Calculated properties

compound, case, functional, remark, result
"t-phase (P42/nmc) ZrO2 with Ce dopants on 12.5% of cation sites filling adjacent cation planes in turn, planes normal to b in the polar phase", fully relaxed Zr28Ce4O64 supercell, r2SCAN+rVV10, this method missed its lab check, ΔE vs. Pca2_1 5.7 meV per formula unit
hydrogenated amorphous silicon carbonitride (SiCN:H) with 39% H (modelled as Si36N22C28H54), "reaction Si-C + HF → Si-F + H-C of one molecule with one Si-C bond, at one 1.85 Å bond picked as typical, with the attacked Si bonded to 1 H, 1 N and 2 C, and the leaving C to 1 H and 3 Si at angles of 106°, 110° and 116° to the bond", r2SCAN+rVV10, this method missed its lab check on reaction energies; the glass is a bond-switching model, free energy change of the reaction at 25 °C with every gaseous species at 1 bar 0.67 eV; free energy change of the reaction at 400 °C with every gaseous species at 1 bar 1.24 eV; free energy change of the reaction at 900 °C with every gaseous species at 1 bar 1.98 eV
"polar orthorhombic (Pca21) ZrO2 with Y on 6.25% of the cation sites, Ti on 3.12% of the cation sites and compensating vacancies on 1.56% of the O sites", "stress-free, one quasi-random Zr29Y2TiO63 cell, single domain, axis 1 the long one and 3 along the polarization as counted from fluorite", r²SCAN, "not checked against measurements; uncertain, as one strain is very soft", piezoelectric modulus d31 -6.4 pm/V; piezoelectric modulus d32 -3.2 pm/V; piezoelectric modulus d15 -4.6 pm/V; piezoelectric modulus d24 9.5 pm/V
OH⁻-induced rupture of the Si–C bond of Si(OH)3-CH(SiH3)2 (a molecular model of SiC or SiCO) in aqueous media, "with 3 extra explicit water molecules and 1 M etchant, via an associative route", ωB97M-V/C-PCM//B3LYP-D4, this method missed its lab check, "relative Gibbs energy of the pre-reactive complex (25 °C, separated reactants as zero) -14.8 kJ mol⁻¹; Gibbs free energy of the first transition state (Si-O bond formation) relative to the separated reactants at 25 °C 39.3 kJ mol⁻¹; ΔG of the adduct intermediate with respect to the separate reactants at 25 °C 15.5 kJ mol⁻¹; Gibbs energy of the Si–C cleavage/H-transfer transition state (TS2) at 25 °C measured from the reactants at infinite separation 56.3 kJ mol⁻¹; Gibbs free energy of the product complex relative to the separated reactants at 25 °C -86.7 kJ mol⁻¹"